Calculated properties

* rock salt MgO, technetium substituting for magnesium, μ_tot(q = 0) = 1 μB, μ_tot(q = -1) = 0 μB: hybrid DFT (HSE06) (remark: the carrier changes its orbital on the way; such barriers missed their lab check, and real ones can be far lower) classical capture barrier from the configuration-coordinate curves (electron capture at charge 0) 0.00 eV, Marcus capture barrier (electron capture at charge 0) 0.00 eV
* monoclinic HfO2 (P21/c), W on Hf's site next to interstitial H, charge +1, spin 1, about C1 symmetry, nucleus: Hf with 7 O at 2.03 to 2.27 Å, 3.45 Å from the atom with the most spin: hybrid DFT (HSE06) (remark: hardly checked against measurements for such a metal; the isotropic part lacks core polarization) principal ¹⁷⁷Hf hyperfine value (smallest in size) 5.15 MHz, principal ¹⁷⁷Hf hyperfine value (middle in size) 5.57 MHz, principal ¹⁷⁷Hf hyperfine value (largest in size) 6.13 MHz